We ran r²SCAN+rVV10 on VTe2 (space group C2/m) and found that its bulk modulus B0 is 36 GPa.
When K3Na3SnI8 (space group R-3m) is calculated with r²SCAN+rVV10, the mean atoms-in-molecules (AIM) charge on K is 0.82 e, the mean atoms-in-molecules (AIM) charge on Na is 0.87 e, the mean atoms-in-molecules (AIM) charge on Sn is 0.98 e and the mean atoms-in-molecules (AIM) charge on I is -0.76 e.
We ran r2SCAN on Pb2SnO4 (space group P42/mbc) and found that its effective hole mass parallel to the ab plane is 2.2 mₑ and its c-axis hole mass mh,c is 1.7 mₑ.
We ran r2SCAN on Ca2Ru2Ga2C (space group C2/m) and found that its Ca 3d partial density of states at the Fermi level per eV per Ca atom is 0.40, its Ru 4d partial density of states at the Fermi level per eV per Ru atom is 0.81, its Ga 4s partial density of states at the Fermi level per eV per Ga atom is 0.067, its Ga 4p partial density of states at the Fermi level per eV per Ga atom is 0.49 and its C 2p partial density of states at the Fermi level per eV per C atom is 0.20.
When PtGeS4 (space group P2/m) is calculated with r²SCAN+rVV10 shifted to the HSE06 gap, the index of refraction at 589 nm for light polarized 18° from the c-axis is 3.51, the 589 nm refractive index along an indicatrix axis inclined at 17° to a is 3.83 and the nb(589 nm) is 3.90.
We ran r2SCAN on InHfIrO6 (space group P42nm) and found that its shortest Ir–O distance is 1.92 Å, its shortest Hf–O distance is 2.07 Å and its shortest In–O distance is 2.12 Å.
We ran r2SCAN on AgInSn (space group P1) and found that its reflectivity at 450 nm is 75 %, its reflectivity at 550 nm is 76 %, its reflectivity at 633 nm is 75 % and its reflectivity at 650 nm is 76 %.
When Ag2CuGeSe4 (space group I-4) is calculated with r2SCAN, the volume per atom is 24.0 Å³ per atom.